First-principles data

HSE06 on r2SCAN geometries run on amorphous Ga2O3, O atom (bonded to 3 Ga; 2.45 Å from the defect) (the lower in coupling of 2 such) at interstitial H (charge -1; as a hydroxyl; nearest metals Ga at 2.5 Å, Ga at 2.6 Å, Ga at 3.1 Å, Ga at 3.1 Å and Ga at 3.2 Å) (remark: such values missed their lab check; a learned potential made the glass; metals trap two of the electrons; includes a lasting rearrangement of the glass) finished: quadrupole coupling C_Q of ¹⁷O = 6.31 MHz